formula & system & functional & result \\
\hline
fourth transition state in the aqueous cleavage of the Si-O bond of Si(OH)3-OSi(OH)3 (a cluster model of SiO2) by HF with H3O⁺ & 3 further explicit waters, etchant at 1 mol/L, its parts already together, associative path; at this point: Si-O breaks & ωB97M-V/SMD//B3LYP-D4 & Si–O(leaving group) Wiberg bond index 0.22; IAO partial charge of the central Si 1.97 e; partial charge on the leaving oxygen from intrinsic atomic orbital analysis -0.86 e \\
first transition state in the aqueous cleavage of the Si-O bond of Si(CH2SiH3)(OH)2-OSiH3 (a cluster model of a low-k film or a silane's monolayer) by water & 3 further explicit waters, in pure water, associative path; at this point: Si-O forms and 2 H transfers & ωB97M-V/SMD//B3LYP-D4 & Si–O(leaving group) Wiberg bond index 0.54; IAO partial charge of the central Si 1.76 e; partial charge on the leaving oxygen from intrinsic atomic orbital analysis -1.04 e; forming-bond Si–O Wiberg index 0.49 \\
the first intermediate in the aqueous cleavage of the Si-O bond of Si(CH=CH2)(OH)2-OSiH3 (a cluster model of a low-k film or a silane's monolayer) by H3PO4 & 3 further explicit waters, etchant at 1 mol/L, associative path; at this point: adduct & ωB97M-V/SMD//B3LYP-D4 & Si–O(leaving group) Wiberg bond index 0.61; IAO partial charge of the central Si 1.77 e; partial charge on the leaving oxygen from intrinsic atomic orbital analysis -1.03 e \\
the second transition state in the aqueous cleavage of the Si-O bond of Si(CH3)3-OSi(OH)3 (a cluster model of a silylated oxide or low-k film) by F⁻ with NH4⁺ & 3 further explicit waters, etchant at 1 mol/L, its parts already together, associative path; at this point: Si-O breaks & ωB97M-V/SMD//B3LYP-D4 & Si–O(leaving group) Wiberg bond index 0.20; IAO partial charge of the central Si 1.60 e; partial charge on the leaving oxygen from intrinsic atomic orbital analysis -1.05 e \\
second transition state in the aqueous cleavage of the Si-O bond of Si(OH)3-OSi(OH)3 (a cluster model of SiO2) by acid hydrolysis with H3O⁺ & 3 further explicit waters, etchant at 1 mol/L, associative path; at this point: Si-O breaks and H transfer & ωB97M-V/SMD//B3LYP-D4 & Si–O(leaving group) Wiberg bond index 0.28; IAO partial charge of the central Si 1.90 e; partial charge on the leaving oxygen from intrinsic atomic orbital analysis -0.86 e \\
the first transition state in the aqueous cleavage of the Si-O bond of Si(OSiH3)(OH)2-OSiH3 (a cluster model of SiO2) by water (helped by NH3) & 3 further explicit waters, etchant at 1 mol/L, associative path; at this point: Si-O forms and H transfer & ωB97M-V/SMD//B3LYP-D4 & Si–O(leaving group) Wiberg bond index 0.65; IAO partial charge of the central Si 1.85 e; partial charge on the leaving oxygen from intrinsic atomic orbital analysis -1.03 e; forming-bond Si–O Wiberg index 0.40 \\
fourth intermediate in the aqueous cleavage of the Si-O bond of SiF3-OGe(OH)3 (a cluster model of SiGe's oxide) by H3PO4 & 3 further explicit waters, etchant at 1 mol/L, associative path; at this point: adduct & ωB97M-V/SMD//B3LYP-D4 & Si–O(leaving group) Wiberg bond index 0.33; IAO partial charge of the central Si 1.95 e; partial charge on the leaving oxygen from intrinsic atomic orbital analysis -0.78 e \\
first activated complex formed when an aqueous HF$_2$⁻ ion breaks the silicon–oxygen bond of the SiO$_2$ model compound Si(OH)$_3$-OSi(OH)$_3$ & 2 further explicit waters, etchant at 1 mol/L, associative path; at this point: Si-F forms & ωB97M-V/SMD//B3LYP-D4 & Si–O(leaving group) Wiberg bond index 0.69; IAO partial charge of the central Si 1.92 e; partial charge on the leaving oxygen from intrinsic atomic orbital analysis -1.03 e; forming-bond Si–F Wiberg index 0.23 \\
second transition state in the aqueous cleavage of the Si-O bond of Si(OH)3-OH by HF2⁻ & 3 further explicit waters, etchant at 1 mol/L, associative path; at this point: 2 H transfers & ωB97M-V/SMD//B3LYP-D4 & Si–O(leaving group) Wiberg bond index 0.50; IAO partial charge of the central Si 1.91 e; partial charge on the leaving oxygen from intrinsic atomic orbital analysis -0.83 e \\
intermediate in the aqueous cleavage of the Si-O bond of Si(OH)3-OB(OH)3⁻ (a cluster model of borosilicate glass) by acid hydrolysis with H3O⁺ & 3 further explicit waters, etchant at 1 mol/L, associative path; at this point: adduct & ωB97M-V/SMD//B3LYP-D4 & Si–O(leaving group) Wiberg bond index 0.44; IAO partial charge of the central Si 1.89 e; partial charge on the leaving oxygen from intrinsic atomic orbital analysis -0.73 e \\
the first transition state in the aqueous cleavage of the Si-O bond of Si(CH3)2(CH2OC(O)(C(CH3)(=CH2)))-OCH3 by OH⁻ & 3 further explicit waters, etchant at 1 mol/L, associative path; at this point: Si-O forms & ωB97M-V/SMD//B3LYP-D4 & Si–O(leaving group) Wiberg bond index 0.66; IAO partial charge of the central Si 1.51 e; partial charge on the leaving oxygen from intrinsic atomic orbital analysis -0.77 e; forming-bond Si–O Wiberg index 0.12 \\
3rd TS of Si-O scission in SiO$_2$ wet etching (etchant HF, water solvent, cluster model SiF$_3$-OSi(OH)$_2$F) & 3 further explicit waters, etchant at 1 mol/L, associative path; at this point: H transfer & ωB97M-V/SMD//B3LYP-D4 & Si–O(leaving group) Wiberg bond index 0.40; IAO partial charge of the central Si 2.00 e; partial charge on the leaving oxygen from intrinsic atomic orbital analysis -0.90 e \\
second intermediate in the aqueous cleavage of the Si-O bond of Si(OSiH3)(OH)2-OSiH3 (a cluster model of SiO2) by H2O2 (keeping its O-O bond) & 3 further explicit waters, etchant at 1 mol/L, associative path; at this point: adduct & ωB97M-V/SMD//B3LYP-D4 & Si–O(leaving group) Wiberg bond index 0.38; IAO partial charge of the central Si 1.87 e; partial charge on the leaving oxygen from intrinsic atomic orbital analysis -0.84 e \\
the first intermediate in the aqueous cleavage of the Si-O bond of Si(OH)2-O in the ring Si(OH)2O(SiH2O)3 (a cluster model of SiO2) by acid hydrolysis with H3O⁺ & 3 further explicit waters, etchant at 1 mol/L, associative path; at this point: adduct & ωB97M-V/SMD//B3LYP-D4 & Si–O(leaving group) Wiberg bond index 0.61; IAO partial charge of the central Si 1.89 e; partial charge on the leaving oxygen from intrinsic atomic orbital analysis -1.03 e \\
third transition state in the aqueous cleavage of the Si-O bond of Si(OSiH3)2(OH)-OSiH3 (a cluster model of SiO2) by HF2⁻ with NH4⁺ & 3 further explicit waters, etchant at 1 mol/L, its parts already together, associative path; at this point: Si-O breaks & ωB97M-V/SMD//B3LYP-D4 & Si–O(leaving group) Wiberg bond index 0.22; IAO partial charge of the central Si 1.93 e; partial charge on the leaving oxygen from intrinsic atomic orbital analysis -0.88 e \\
second transition state in the aqueous cleavage of the Si-O bond of Si(C3H7)(OH)2-OSiH3 (a cluster model of a low-k film or a silane's monolayer) by HF with H3O⁺ & 3 further explicit waters, etchant at 1 mol/L, its parts already together, associative path; at this point: 2 H transfers & ωB97M-V/SMD//B3LYP-D4 & Si–O(leaving group) Wiberg bond index 0.42; IAO partial charge of the central Si 1.83 e; partial charge on the leaving oxygen from intrinsic atomic orbital analysis -0.92 e \\